Compound	Symmetry	System	Theory	Remark	Result
bixbyite In2O3	Ia-3	N on O's site next to Zn on In's site, charge +3, C1 symmetry, local vibrational mode: the 3rd highest of 3	HSE06 at r2SCAN's lattice	its lab check passed, but had no case like this	harmonic wavenumber 695 cm-1
Ru(0001) covered by a quarter monolayer of hcp-hollow O in a (2×2) structure	-	band of the antisymmetric C-H stretch of CH3 bonded to Ru (2 modes per cell) at the reacting site after the step InMe3 → InMe2* + Me*, 1.0 nm² cell	GGA-PBEsol	such values missed their lab check in r2SCAN+rVV10; another conformer than in r2SCAN+rVV10; the product may have lower forms	harmonic wavenumber (intensity-weighted mean) 2982 cm-1
uncovered (111) face of iridium	-	gain peak (mostly the C-C stretch of CH bonded to two C and Ru) in the infrared difference spectrum (after less before, reacting groups only, field normal to the surface, 20 cm-1 line width) of the step Ru(EtCp)2 → C14H17Ru* + H* (Ru(EtCp)2 dissociates at a C-H bond of an ethyl's CH3), 1.0 nm² cell	r2SCAN+rVV10	such values missed their lab check in r2SCAN+rVV10; the product may have lower forms	harmonic wavenumber 1495 cm-1
hexagonal lanthanum oxide	-	defect pair of an Al substitutional on La and a Zr substitutional on La, charge +1, C1 but nearly Cs symmetry, local vibrational mode: the 3rd highest of 4 found about its light atoms	RPBE at r2SCAN's lattice	its lab check passed, but had no case like this	harmonic wavenumber 631 cm-1
β-Si3N4(0001) with 6.0 NH2 and 6.0 NH per nm²	-	band of the wag of NH2 bonded to Hf and N (mixed with the N-N stretch of NH2 bonded to Hf and N; one mode per cell) at the reacting site after the step N-HfCl3* + N2H4 → N-HfCl2(NHNH2)* + HCl (earlier: HfCl4 binds at N-H and loses Cl as HCl), 1.5 nm² cell	GGA-PBEsol	such values missed their lab check in r2SCAN+rVV10; the product may have lower forms	harmonic wavenumber 861 cm-1
wurtzite zinc oxide	P63mc	defect pair of a N substitutional on O and a S substitutional on O, charge -1, C1 symmetry, local vibrational mode: the highest of 4	HSE06 at r2SCAN's lattice	its lab check passed, but had no case like this	harmonic wavenumber 679 cm-1
wurtzite aluminum nitride	P63mc	defect pair of an Y substitutional on Al and a H interstitial defect, charge -1, Cs symmetry, local vibrational mode: the highest of 3, mainly a stretch of Y-H	HSE06 at r2SCAN's lattice	-	harmonic wavenumber 1762 cm-1
zircon-type hafnium silicate	-	defect pair of an Al substitutional on Si and an O vacancy, charge +1, Cs symmetry, local vibrational mode: the 2nd highest of 2, mostly of atoms other than the defect's Al, in a phonon gap	r²SCAN	its lab check passed, but had no case like this	harmonic wavenumber 850 cm-1
CuAu-I ordered GaInAs2	P-4m2	Be substitutional on Ga, In and Ga in alternate (001) planes (the real alloy is mostly random), charge -1, D2d symmetry, local vibrational mode: the highest of 2, 2-fold degenerate	r²SCAN	-	harmonic wavenumber 427 cm-1; harmonic wavenumber (64-site cell, one k-point) 431 cm-1
C	Fd-3m	S on C's site next to interstitial H, charge +1, C3v symmetry, local vibrational mode: the 2nd highest of 2, a bend or wag of H across its bond to S, 2-fold degenerate	r²SCAN	-	harmonic wavenumber 1965 cm-1; harmonic wavenumber (from the fewer displacements used to compare functionals) 1976 cm-1; harmonic wavenumber (D in place of the defect's H) 1446 cm-1
diamond cubic Si	Fd-3m	B on Si's site next to interstitial Fe, charge +1, Cs but nearly C3v symmetry, local vibrational mode: the 2nd highest of 2	RPBE at r2SCAN's lattice	-	harmonic wavenumber (64-site cell, one k-point) 542 cm-1
SiO2(101) (α-cristobalite, 4.9 single silanols/nm²)	-	gain peak (mostly the bend of OH bonded to Si; the higher in wavenumber of 2 such) in the infrared difference spectrum (after less before, reacting groups only, field normal to the surface, 20 cm-1 line width) of the step O-H* + SiMe3(NEt2) → O-SiMe2(NEt2)* + CH4, 1.6 nm² cell	r2SCAN+rVV10	such values missed their lab check in r2SCAN+rVV10; the product may have lower forms	harmonic wavenumber 1269 cm-1
amorphous InGaZnO4 with 6.9 OH/nm²	-	band of the antisymmetric Si-O stretch of O bonded to Ga and Si (mixed with the Ga-O stretch of O bonded to Ga and Si; one mode per cell) at the reacting site after the step O-H* + O-SiH2(NEt2)* → (O)2SiH2* + HNEt2 (earlier: SiH2(NEt2)2 binds at O-H and loses NEt2 as HNEt2), 1.2 nm² cell	rev-vdW-DF2	such values missed their lab check in r2SCAN+rVV10; one small patch, and a learned potential made the glass; the product may have lower forms	harmonic wavenumber 939 cm-1
hafnium oxide (HfO2)	Pca21	defect pair of a Si substitutional on Hf and a Hf vacancy, charge -4, C1 symmetry, local vibrational mode: the highest of 3, mainly a stretch of O-Si	r²SCAN	its lab check passed, but had no case like this	harmonic wavenumber 1055 cm-1; harmonic wavenumber (³⁰Si in place of ²⁸Si at the defect's Si) 1042 cm-1; harmonic wavenumber (¹⁸O in place of ¹⁶O at an O 1.58 Å from the defect's Si) 1021 cm-1
bare Mo(110)	-	band of the skeletal bend at C bonded to three C and Ru (the 3rd highest in wavenumber of 3 such; 2 modes per cell) at the reacting site after the step Ru(dmbd)(CO)3 → Ru(dmbd)(CO)2* + CO* (dmbd = 2,3-dimethylbutadiene), 1.1 nm² cell	rev-vdW-DF2	such values missed their lab check in r2SCAN+rVV10; the product may have lower forms	harmonic wavenumber (intensity-weighted mean) 424 cm-1
GaN(10-10) passivated with one NH2 group on every outermost Ga and one H atom on every outermost N	-	band of the Hf-N stretch of NH bonded to Ga and Hf (mixed with the Ga-N stretch of NH bonded to Ga and Hf; one mode per cell) at the reacting site after the step N-H* + HfCl4 → N-HfCl3* + HCl, 1.0 nm² cell	rev-vdW-DF2	the product may have lower forms	harmonic wavenumber 767 cm-1